- 1T-VSeS in P3m1: r2SCAN+rVV10 N(EF) 0.31 per eV per atom
- SrPdPtIn₂ in P4/nmm: DFT-r2SCAN Vzz at the Sr nucleus 1.36 ×10²¹ V/m², EFG asymmetry parameter η at the Sr site 0.00, magnitude of the Sr quadrupole coupling constant 10.0 MHz, frequency of the uppermost Sr NQR line 1.67 MHz, Vzz at the Pd nucleus 6.85 ×10²¹ V/m², EFG asymmetry parameter η at the Pd site 0.00
- BiCuO(AsO4) in P-1: DFT-r2SCAN VB1–VB2 splitting in the spin channel of the VBM 0.05 eV
- RbIrIO₆ in P312: DFT-r2SCAN saturation magnetization 0.077 T
- Sc₂CSb in R3̄m, 121Sb Mössbauer spectrum: DFT-r2SCAN isomer shift (IS) at the Sb site relative to InSb -0.61 mm/s, signed quadrupole coupling constant (QCC) of Sb 15.04 mm/s, Vzz at the Sb nucleus -34.3 ×10²¹ V/m², EFG asymmetry parameter η at the Sb site 0.00
- MgRuO₄ in P2/c: r2SCAN shifted to the HSE06 gap index of refraction for b-polarized light (589 nm) 2.65, refractive index n for 589 nm light polarised at 28° to the c axis 3.11, 589 nm refractive index along an indicatrix axis inclined at 25° to a 3.40
- Pt₂FeGa in P4/mmm: DFT-r2SCAN average Bader volume per Pt atom 18.1 Å3, average Bader volume per Fe atom 10.2 Å3, average Bader volume per Ga atom 10.8 Å3
- Ba₂FeO₃Br in P4/nmm: DFT-r2SCAN Néel transition temperature 283 K, mean-field ordering temperature 640 K, paramagnetic Curie–Weiss temperature -610 K, bandwidth of the spin-wave dispersion 70 meV, maximum magnon velocity v_max 31 km/s
- Cs₂MoO₂S₂ in C2/c: r2SCAN+rVV10 average electron effective mass 1.70 m0
- CsPt₂S₃ in R3̄m: r2SCAN+rVV10 volume per atom 25.2 Å^3/atom
- Ce₂(C₃H₂O₆)₃·6H₂O in R32: r2SCAN+rVV10 average Ce Bader charge 2.32 e, average H Bader charge 0.65 e, average C Bader charge 1.55 e, average O Bader charge -1.26 e
- NiCuZn₂ in Fm3̄m: DFT-r2SCAN ε′(633 nm) -7.9, absorptive part ε2 of the complex permittivity for 633 nm light 7.0
- Ag2BAsS4 in Pmn21: DFT-r2SCAN S 3p orbital occupancy per atom 4.5, occupied S 3p band center relative to the valence band maximum -3.52 eV
- HgCrPuO₆ in C2/c: r2SCAN+U spin splitting between the valence band edges 0.99 eV, onset of opposite-spin states above the bottom of the conduction band 0.64 eV
- Li₃PmY₂S₆ in C2/m: DFT-r2SCAN (remark: 4f levels left out) ΔE_hull 3 meV/atom, density 3.55 g/cm³
- Sc₂Mg₂Hf₃ in Cmmm: DFT-r2SCAN volume per atom 23.6 Å^3/atom
- Hf₆MnSi₂ in P6̄2m: DFT-r2SCAN magnetic moment on the manganese atom 2.47 μ_B
- DyCo₂Ge₂ in I4/mmm: DFT-r2SCAN interband contribution to ε2 at 0.5 eV 57, interband contribution to ε2 at 0.75 eV 30, interband contribution to ε2 at 1 eV 22, interband contribution to ε2 at 1.25 eV 18, interband contribution to ε2 at 1.5 eV 13, interband contribution to ε2 at 2 eV 13
- PbSc₂Se₄ in Pnma: r2SCAN with spin–orbit coupling valence-band spin splitting Δv 0.00 meV, spin-splitting parameter α of the valence band 0.00 eV Å, spin-orbit-induced spin splitting in the conduction band 0.00 meV, k-linear conduction-band spin-splitting coefficient 0.00 eV Å
- La₂Sn₃ in P1̄: DFT-r2SCAN N(EF) with SOC 0.43 per eV per atom
- Ca₂Cu₅Al₅ in Pmmm: DFT-r2SCAN width of the hyperbolic region 0.00 eV, average imaginary part of the interband relative permittivity (800–2500 nm) 29
- Ca₂TiNbO₆ in P2₁/m: r2SCAN+U elastic tensor component C46 4.4 GPa
- SiO₂ in Pmma: DFT-r2SCAN energy separation between the two highest valence bands 0.00 eV
- TiNi₆Zn₅ in P2/m: DFT-r2SCAN Ti 3d PDOS at EF (states/eV/Ti atom) 0.87, Ni 3d PDOS at EF (states/eV/Ni atom) 0.35, Zn 3d PDOS at EF (states/eV/Zn atom) 0.009
- spinel Li₂ZnMn₃O₈: r2SCAN+U shifted to the HSE06 gap refractive index n (λ → ∞) 2.25, high-frequency dielectric constant 5.08, refractive index at a wavelength of 589 nm 2.35, Abbe value 17, threshold energy for direct absorption of 1 per micrometer 3.74 eV, calculated energy difference ΔE (absorption onset minus band gap) 0.26 eV
- CeGdS₃ in Pnma: DFT-r2SCAN effective density of states in the valence band at 300 K 6.8e+20 per cm³, VB1–VB2 splitting in the spin channel of the VBM 0.00 eV, splitting between the highest spin-up and highest spin-down valence states 1.07 eV
- CaPtGeSi₂ in I4mm: DFT-r2SCAN average Bader volume per Ca atom 13.6 Å3, average Bader volume per Pt atom 26.8 Å3, average Bader volume per Ge atom 20.4 Å3, average Bader volume per Si atom 15.5 Å3
- MgTi₂Ir₂ in P4/mbm: DFT-r2SCAN volume per atom 16.4 Å^3/atom
- DySbI₆ in C2: r2SCAN+rVV10 m*_DOS,h 3.1 m0, effective density of states in the valence band at 300 K 1.4e+20 per cm³, energy separation between the two highest valence bands 0.32 eV
- SrY2In3 in P4/mmm: DFT-r2SCAN ρλ figure of merit along the worst transport axis 48.4 ×10⁻¹⁶ Ω m²
- Y₄GePTe₂ in P2/m: r2SCAN+rVV10 CIE 1976 lightness 64, a* coordinate in CIELAB color space 3, yellowness (b*) 1, CIELAB chroma C* 3
- Cu3Zn(P2O7)2 in P21/c: r2SCAN+U ΔE_hull 52 meV/atom, density 4.10 g/cm³